Simulation summary

LiBaBi in No. 194, on the lattice of LiBaSb by evGW0@r²SCAN => computed smallest direct gap 1.272 eV
RbK2WS4 in No. 121 by PET-MAD-S 1.6 (machine-learned potential) => V/N 30.2 A^3/atom
Sr2Ag3 in No. 71 by GGA-PBEsol => calculated density 6.314 g/cc, mean NN distance 2.980 Å, a 4.831 Å, unit-cell parameter b 5.724 Å, length of lattice vector c 9.488 Å, first-shell ⟨d⟩ at the Ag site 3.075 Å
Zr2CuZn in P4/mmm by SevenNet-0 (machine-learned potential) (remark: doubtful: it relaxed to a cell whose proportions differ from the given one's by over 8%) => Voigt–Reuss–Hill shear modulus 18.65 GPa, Hill Young's modulus E_H 53.05 GPa, stiffness matrix element C11 117.2 GPa, stiffness matrix element C12 108.6 GPa, stiffness matrix element C13 111.8 GPa, stiffness matrix element C33 131.2 GPa